Simulation summary

LDA+U predicts that Ba2TiSnO6 (P4/mmm) (+2.4% uniaxial strain along [001], other dimensions held) has a strain energy per atom of 7.039 meV per atom and a uniaxial tensile stress (negative in compression) of 6.955 GPa.
DFT (PBE) gives rock-salt CaS (Fm-3m) (+2.25% shear strain between [110] and [001]) a strain energy per atom of 1.234 meV per atom and a shear stress of 0.751 GPa.
r2SCAN meta-GGA predicts that FePI (Pmn21) (+2% uniaxial strain along [010]) has a strain energy per atom of 1.829 meV per atom and a uniaxial tensile stress (negative in compression) of 1.620 GPa.
LDA (VWN) gives Ag3Li (P63/mmc, No. 194) (+1% isotropic strain within the (0001) plane) (remark: doubtful: it includes the strain energy of another functional's geometry) a strain energy per atom of 5.651 meV per atom.
rigid-ion Morse (force field) predicts that SnGe2SiO8 (Pmmm, No. 47) (+1.5% isotropic strain within the (001) plane) has a strain energy per atom of 8.937 meV per atom and an average in-plane stress (tensile positive) of 9.476 GPa.
MACE-MPA-0 (machine-learned potential) predicts that Nb2LiO5 (Cmmm, No. 65) (+2.25% strain along [010], no Poisson relaxation) has a strain energy per atom of 4.199 meV per atom and a uniaxial tensile stress (negative in compression) of 4.732 GPa.
PET-OMat-S+D3(BJ) (machine-learned potential) predicts that Zr2HfSiO8 (C2/m, No. 12) (-1% [100] uniaxial strain) has a strain energy per atom of 0.510 meV per atom and a uniaxial tensile stress (negative in compression) of -1.394 GPa.
DFT (PBEsol) gives Cd2MgTe3 (P3m1, No. 156) (+1% isotropic strain within the (0001) plane) a strain energy per atom of 1.311 meV per atom and an average in-plane stress (tensile positive) of 0.682 GPa.